[r²SCAN] Sr2ZrNbO6 (P4/mmm, #123): single-crystal elastic constant C11 = 357 GPa, single-crystal elastic constant C12 = 86.7 GPa, single-crystal elastic constant C13 = 88.2 GPa, single-crystal elastic constant C33 = 339 GPa, single-crystal elastic constant C44 = 70.3 GPa, single-crystal elastic constant C66 = 70.6 GPa
[r2SCAN+rVV10] C6H8AgN3O2 (P2_1, #4): single-crystal elastic constant C44 = 4.3 GPa, single-crystal elastic constant C55 = 23.9 GPa, single-crystal elastic constant C66 = 1.6 GPa, single-crystal elastic constant C15 = -15.8 GPa, single-crystal elastic constant C25 = 1.8 GPa, single-crystal elastic constant C35 = -13.2 GPa
[r²SCAN] turquoise (CuAl6(PO4)4(OH)8·4H2O): single-crystal elastic constant C44 = 64.3 GPa, single-crystal elastic constant C55 = 62.5 GPa, single-crystal elastic constant C66 = 64.3 GPa, single-crystal elastic constant C14 = 15.0 GPa, single-crystal elastic constant C15 = 9.2 GPa, single-crystal elastic constant C16 = 10.7 GPa
[r2SCAN+rVV10] BaCu2Te2Se6 (P-1): single-crystal elastic constant C11 = 41.9 GPa, single-crystal elastic constant C12 = 17.6 GPa, single-crystal elastic constant C13 = 22.2 GPa, single-crystal elastic constant C22 = 30.2 GPa, single-crystal elastic constant C23 = 12.3 GPa, single-crystal elastic constant C33 = 43.6 GPa
[r2SCAN+rVV10] nitrosyl fluoride (P2_12_12_1, #19): single-crystal elastic constant C11 = 16.2 GPa, single-crystal elastic constant C12 = 5.6 GPa, single-crystal elastic constant C13 = 6.5 GPa, single-crystal elastic constant C22 = 21.4 GPa, single-crystal elastic constant C23 = 10.2 GPa, single-crystal elastic constant C33 = 19.7 GPa
[r²SCAN] FeCoGa (P-3m1, #164): single-crystal elastic constant C11 = 266 GPa, single-crystal elastic constant C12 = 127 GPa, single-crystal elastic constant C13 = 68.2 GPa, single-crystal elastic constant C33 = 347 GPa, single-crystal elastic constant C44 = 47.9 GPa, single-crystal elastic constant C14 = -47.4 GPa
[r²SCAN] La2PdZn3 (Pmm2): single-crystal elastic constant C11 = 66.6 GPa, single-crystal elastic constant C12 = 44.6 GPa, single-crystal elastic constant C13 = 53.1 GPa, single-crystal elastic constant C22 = 113 GPa, single-crystal elastic constant C23 = 62.9 GPa, single-crystal elastic constant C33 = 110 GPa
[r²SCAN] Sr3Ga2Si2 (Immm, #71): single-crystal elastic constant C11 = 123 GPa, single-crystal elastic constant C12 = 17.1 GPa, single-crystal elastic constant C13 = 21.7 GPa, single-crystal elastic constant C22 = 86.8 GPa, single-crystal elastic constant C23 = 24.1 GPa, single-crystal elastic constant C33 = 94.3 GPa
[r²SCAN] NaC4N3 (P-1): single-crystal elastic constant C24 = 3.8 GPa, single-crystal elastic constant C25 = -1.4 GPa, single-crystal elastic constant C26 = 11.0 GPa, single-crystal elastic constant C34 = 5.0 GPa, single-crystal elastic constant C35 = -4.1 GPa, single-crystal elastic constant C36 = 7.9 GPa
[r²SCAN] Y8MgNi2Al (Imm2, #44): single-crystal elastic constant C44 = 26.7 GPa, single-crystal elastic constant C55 = 25.2 GPa, single-crystal elastic constant C66 = 21.5 GPa
[r2SCAN+rVV10] TlCu(SO4)(OH) (P2_1/m, #11): single-crystal elastic constant C11 = 73.9 GPa, single-crystal elastic constant C12 = 32.2 GPa, single-crystal elastic constant C13 = 34.4 GPa, single-crystal elastic constant C22 = 98.9 GPa, single-crystal elastic constant C23 = 27.7 GPa, single-crystal elastic constant C33 = 61.6 GPa
[r²SCAN] Ca5Ta4O15 (P-3c1, #165): single-crystal elastic constant C11 = 304 GPa, single-crystal elastic constant C12 = 126 GPa, single-crystal elastic constant C13 = 97.1 GPa, single-crystal elastic constant C33 = 205 GPa, single-crystal elastic constant C44 = 87.0 GPa, single-crystal elastic constant C14 = 8.3 GPa
[r²SCAN] Y4ScAg3 (Pmmm, #47): single-crystal elastic constant C44 = 11.7 GPa, single-crystal elastic constant C55 = 29.0 GPa, single-crystal elastic constant C66 = 30.9 GPa
[r²SCAN] TiIrPt2 (P4/mmm, #123): single-crystal elastic constant C11 = 433 GPa, single-crystal elastic constant C12 = 206 GPa, single-crystal elastic constant C13 = 206 GPa, single-crystal elastic constant C33 = 433 GPa, single-crystal elastic constant C44 = 183 GPa, single-crystal elastic constant C66 = 173 GPa
[r²SCAN] Co5Si (Cmmm, #65): single-crystal elastic constant C11 = 248 GPa, single-crystal elastic constant C12 = 180 GPa, single-crystal elastic constant C13 = 117 GPa, single-crystal elastic constant C22 = 212 GPa, single-crystal elastic constant C23 = 170 GPa, single-crystal elastic constant C33 = 254 GPa
[r²SCAN] Y3Rh9Sn3Si2 (P-62m, #189): single-crystal elastic constant C11 = 267 GPa, single-crystal elastic constant C12 = 102 GPa, single-crystal elastic constant C13 = 125 GPa, single-crystal elastic constant C33 = 264 GPa, single-crystal elastic constant C44 = 80.3 GPa
[r²SCAN] V2W2Al (C2/m, #12): single-crystal elastic constant C11 = 339 GPa, single-crystal elastic constant C12 = 148 GPa, single-crystal elastic constant C13 = 110 GPa, single-crystal elastic constant C22 = 337 GPa, single-crystal elastic constant C23 = 118 GPa, single-crystal elastic constant C33 = 380 GPa
[r²SCAN] K4P4O12·2H2O (P-1, #2): single-crystal elastic constant C11 = 36.5 GPa, single-crystal elastic constant C12 = 17.3 GPa, single-crystal elastic constant C13 = 20.1 GPa, single-crystal elastic constant C22 = 37.4 GPa, single-crystal elastic constant C23 = 25.0 GPa, single-crystal elastic constant C33 = 43.2 GPa
[r²SCAN] Pd8Cu2Bi (C2/m, #12): single-crystal elastic constant C46 = 0.5 GPa
[r2SCAN+U] Co3Cr3Te2O16 (Cm): single-crystal elastic constant C11 = 251 GPa, single-crystal elastic constant C12 = 71.4 GPa, single-crystal elastic constant C13 = 78.6 GPa, single-crystal elastic constant C22 = 253 GPa, single-crystal elastic constant C23 = 76.9 GPa, single-crystal elastic constant C33 = 236 GPa
[r²SCAN] MoRu3P2 (Pmc2_1, #26): single-crystal elastic constant C11 = 425 GPa, single-crystal elastic constant C12 = 171 GPa, single-crystal elastic constant C13 = 177 GPa, single-crystal elastic constant C22 = 491 GPa, single-crystal elastic constant C23 = 225 GPa, single-crystal elastic constant C33 = 395 GPa
[r2SCAN+rVV10] La4SbAsSe2 (P2/m): single-crystal elastic constant C11 = 116 GPa, single-crystal elastic constant C12 = 35.9 GPa, single-crystal elastic constant C13 = 52.4 GPa, single-crystal elastic constant C22 = 119 GPa, single-crystal elastic constant C23 = 53.5 GPa, single-crystal elastic constant C33 = 102 GPa
[r²SCAN] ScPd6Cu (P4/mmm, #123): single-crystal elastic constant C11 = 202 GPa, single-crystal elastic constant C12 = 148 GPa, single-crystal elastic constant C13 = 148 GPa, single-crystal elastic constant C33 = 208 GPa, single-crystal elastic constant C44 = 81.3 GPa, single-crystal elastic constant C66 = 77.8 GPa
[r²SCAN] CaAuAl4 (Cmcm): single-crystal elastic constant C44 = 46.5 GPa, single-crystal elastic constant C55 = 62.0 GPa, single-crystal elastic constant C66 = 45.7 GPa